According to optB88-vdW//r2SCAN+rVV10, the reaction HfCp(NMe2)3 → Hf(C5H5)(NMe2)2* + NMe2* (HfCp(NMe2)3 = (cyclopentadienyl)tris(dimethylamido)hafnium) at a full inhibitor layer of butyl(dimethylamino)dimethylsilane (bound by SiMe2(nBu)(NMe2) → SiC8H20N* + ½ H2; 2.0 per nm²) on bare W(110) (1.48 nm² cell) (remark: not checked against measurements; from a constrained structure, not a true saddle) has a transition-state level, with the zero of energy at the separated reactants of 3.49 eV, an activation barrier relative to the adsorbed state of 4.72 eV and a change in transition-state energy on inhibition, inhibited minus uninhibited, most favourable site on each surface of 5.73 eV.
According to r2SCAN on r2SCAN+rVV10 geometries, the reaction B-O + H2O → B-OH + H-O of one molecule with one B-O bond in BPSG (Si$_{28}$B$_6$P$_4$O$_{75}$ model, Si:B:P = 14:3:2) (lowest found in a search over such bonds) (remark: barely checked against measurements; the glass is a bond-switching model; probably about 0.2 eV too low, to judge by coupled cluster on molecules) has a barrier height ΔE‡ relative to the infinitely separated molecule and glass of 0.46 eV.
According to HSE06-D3(BJ)//r2SCAN+rVV10, the reaction O-Hf(C5H5)(NMe2)2* + O3 → O-Hf(NMe2)2(C5H5O3)* (oxidant's insertion; following O-H* + HfCp(NMe2)3 → O-Hf(C5H5)(NMe2)2* + HNMe2; the grafted Hf is bonded to one O of the surface) on α-cristobalite SiO$_2$(101) with 4.9 Q3 silanols (single Si-OH) per nm² (1.63 nm² cell) (remark: not checked against measurements; a lower path may exist; a spin crossing wasn't calculated; one determinant describes ozone poorly) has a ΔE‡ measured from the infinitely separated reactants of 0.21 eV and an E$_a$,rev of 1.03 eV.
At the rev-vdW-DF2//r2SCAN+rVV10 level, the reaction Mo(PhEt)2 → Mo(PhEt)* + PhEt* (Mo(PhEt)2 = bis(ethylbenzene)molybdenum) at a full inhibitor layer of acetylacetone (enol) (bound by Hacac → C5H7O2* + ½ H2; 3.3 per nm²) on Mo(110) (clean surface) (1.54 nm² cell) (remark: not checked against measurements; a structure isn't fully relaxed; from a constrained structure, not a true saddle; its electronic state is in doubt; the inhibitors move aside, over an unknown barrier) shows a transition-state level, with the zero of energy at the separated reactants of 8.38 eV, an activation barrier relative to the adsorbed state of 9.02 eV and a change in transition-state energy on inhibition, inhibited minus uninhibited, most favourable site on each surface of 11.28 eV.